First-principles data

| Crystal | Space group | System | Method | Remark | Result |
|---|---|---|---|---|---|
| C4H2N2Se4 | P21/c | at 4.5 GPa | SG4 | - | electronic DOS in a window of about ±0.4 eV centered on the Fermi energy 0.290 states/eV per atom |
| Ti5Ir6Al | Immm, No. 71 | - | vdW-DF3-opt2 | - | electronic DOS in a window of about ±0.4 eV centered on the Fermi energy 0.665 states/eV per atom |
| Pb2VMo2Se10 | P-3m1 | - | r²SCAN+rVV10 | - | electronic DOS in a window of about ±0.4 eV centered on the Fermi energy 0.691 states/eV per atom; DOS spin polarization near E_F 17.19 %; maximum local spin moment 1.534 Bohr magnetons |
| Y9In3O2 | P-3m1, No. 164 | +5.4% shear strain between [11-20] and [1-100] | GGA-PBEsol | - | electronic DOS in a window of about ±0.4 eV centered on the Fermi energy 0.772 states/eV per atom; E(ε) − E(0) 9.284 meV atom⁻¹; shear stress σ_s 2.366 GPa |
| TiW2AlC2 | P6_3/mmc, No. 194 | +3% biaxial strain in the (0001) plane | DFT-LDA | - | electronic DOS in a window of about ±0.4 eV centered on the Fermi energy 0.452 states/eV per atom |
| Cd3Zn3SeTe5 | P2/m, No. 10 | at 3 GPa | PBEsol+D3(BJ) | - | electronic DOS in a window of about ±0.4 eV centered on the Fermi energy 0.370 states/eV per atom |
| Fe11Si | Cmmm, No. 65 | spins ferromagnetic | GGA-PBEsol | - | electronic DOS in a window of about ±0.4 eV centered on the Fermi energy 0.911 states/eV per atom; DOS spin polarization near E_F 19.32 %; maximum local spin moment 2.320 Bohr magnetons |
| Li2MgY3S6 | C2/m, No. 12 | +0.75% shear strain between [001] and [010] | GGA-PBEsol | - | electronic DOS in a window of about ±0.4 eV centered on the Fermi energy 0.219 states/eV per atom; E(ε) − E(0) 0.126 meV atom⁻¹; shear stress σ_s 0.278 GPa |
| Ca2RuAg3O6 | C2/m, No. 12 | - | GGA-PBEsol | - | electronic DOS in a window of about ±0.4 eV centered on the Fermi energy 0.261 states/eV per atom; DOS spin polarization near E_F 35.51 %; maximum local spin moment 1.396 Bohr magnetons |
| WSnS4 | Pmmn, No. 59 | - | DFT-LDA | doubtful: it relaxed to a cell whose proportions differ from the given one's by over 8% | electronic DOS in a window of about ±0.4 eV centered on the Fermi energy 0.361 states/eV per atom |
| W3GaC2 | P6_3/mmc, No. 194 | at 16 GPa | r2SCAN meta-GGA | - | electronic DOS in a window of about ±0.4 eV centered on the Fermi energy 0.563 states/eV per atom |
| Ni12AlAs3 | P4/mmm, No. 123 | - | r²SCAN+rVV10 | - | electronic DOS in a window of about ±0.4 eV centered on the Fermi energy 0.752 states/eV per atom |
| In2Al2SeS3 | C2/m, No. 12 | C2/m order with 60% unlike pairs | r2SCAN meta-GGA | - | electronic DOS in a window of about ±0.4 eV centered on the Fermi energy 0.069 states/eV per atom; total energy with respect to the Cm configuration with 40% unlike-atom pairs -5.711 meV atom⁻¹ |
| Fe14AlPb | Cmmm, No. 65 | on the lattice of Fe14AlGe | GAM | - | electronic DOS in a window of about ±0.4 eV centered on the Fermi energy 0.692 states/eV per atom; DOS spin polarization near E_F -45.90 %; maximum local spin moment 2.598 Bohr magnetons |
| Pt2PdSe6 | P-31c, No. 163 | - | DFT-LDA | - | electronic DOS in a window of about ±0.4 eV centered on the Fermi energy 0.350 states/eV per atom |
| Ba3FeSb2O6 | P-3m1, No. 164 | - | SCAN | - | electronic DOS in a window of about ±0.4 eV centered on the Fermi energy 0.438 states/eV per atom; DOS spin polarization near E_F -56.00 %; maximum local spin moment 3.818 Bohr magnetons |
| E-phase TiNiSi | - | - | GGA-PBEsol | - | electronic DOS in a window of about ±0.4 eV centered on the Fermi energy 0.533 states/eV per atom |
| Hf3Ta2WN6 | P3m1, No. 156 | -1.5% uniaxial strain along [11-20] | DFT-LDA | - | electronic DOS in a window of about ±0.4 eV centered on the Fermi energy 0.313 states/eV per atom |
| Ti4S4Se3Te | P3m1, No. 156 | - | rev-vdW-DF2 | - | electronic DOS in a window of about ±0.4 eV centered on the Fermi energy 0.418 states/eV per atom |
| BeCu2PbTe4 | Fmm2 | - | HSE06 hybrid DFT | - | electronic DOS in a window of about ±0.4 eV centered on the Fermi energy 0.220 states/eV per atom |
| FeCo3Ni3 | P63/m | -2.4% biaxial strain in the (0001) plane | rVV10 | - | electronic DOS in a window of about ±0.4 eV centered on the Fermi energy 0.823 states/eV per atom; DOS spin polarization near E_F -39.44 %; maximum local spin moment 2.558 Bohr magnetons |
| Nb6Pd7 | R-3m, No. 166 | - | GGA-PBEsol | - | electronic DOS in a window of about ±0.4 eV centered on the Fermi energy 1.044 states/eV per atom |
| VPd5Te | P4/mmm, No. 123 | +1.5% uniaxial strain along [001], other dimensions held | GGA-PBEsol | - | electronic DOS in a window of about ±0.4 eV centered on the Fermi energy 0.895 states/eV per atom; maximum local spin moment 1.540 Bohr magnetons; E(ε) − E(0) 2.072 meV atom⁻¹; σ (uniaxial, tension positive) 2.877 GPa |
| Ag2CrSe2F | Pmmn, No. 59 | spins ferromagnetic | GGA-PBEsol | - | electronic DOS in a window of about ±0.4 eV centered on the Fermi energy 0.144 states/eV per atom; DOS spin polarization near E_F 83.86 %; maximum local spin moment 2.773 Bohr magnetons |
| Ag2SbAsSe4 | Imma, No. 74 | - | HSE06 hybrid DFT | - | electronic DOS in a window of about ±0.4 eV centered on the Fermi energy 0.074 states/eV per atom |
| ZrNbFe2P2 | Pmn2_1, No. 31 | - | GGA-PBEsol | doubtful: the average over energy may be far from the value at the Fermi level itself, and can even change the other way | electronic DOS in a window of about ±0.4 eV centered on the Fermi energy 0.646 states/eV per atom |
| molybdenum dioxide | Pa-3, No. 205 | on the lattice of RuO2 | SCAN+rVV10 | - | electronic DOS in a window of about ±0.4 eV centered on the Fermi energy 0.218 states/eV per atom; DOS spin polarization near E_F 79.21 %; maximum local spin moment 1.847 Bohr magnetons |
| Ti2Rh8Zn3InGa2 | I4/mmm, No. 139 | - | GGA-PBEsol | - | electronic DOS in a window of about ±0.4 eV centered on the Fermi energy 0.254 states/eV per atom |
| MnVRh10 | Imm2, No. 44 | - | GGA-PBEsol | not the ground state | electronic DOS in a window of about ±0.4 eV centered on the Fermi energy 1.246 states/eV per atom; DOS spin polarization near E_F 10.48 %; maximum local spin moment 2.609 Bohr magnetons |
| Co4RhNiAl6 | Imm2, No. 44 | -0.5% uniaxial strain along [001] | HSE12s | - | electronic DOS in a window of about ±0.4 eV centered on the Fermi energy 0.289 states/eV per atom; DOS spin polarization near E_F -21.70 %; maximum local spin moment 1.626 Bohr magnetons |
| Ti2Pt2Se5Te3 | P3m1, No. 156 | - | rev-vdW-DF2 | - | electronic DOS in a window of about ±0.4 eV centered on the Fermi energy 0.538 states/eV per atom |
| Ni4Au3 | I4/mmm, No. 139 | no spin | WC | - | electronic DOS in a window of about ±0.4 eV centered on the Fermi energy 1.627 states/eV per atom |